First-principles data

Pb2SnTiO6 (Fm-3m) was studied in HSE06, where its calculated band gap equals 3.76 eV.